Computed values

ωB97M-V//ωB97X-D3(BJ) run on gas-phase fragmentation of precursor ion As(NH₂)₂⁺ to product ion As(NH₂)⁺ and neutral NH₂ (remark: not checked against measurements) finished: dissociation energy at 0 K = 3.96 eV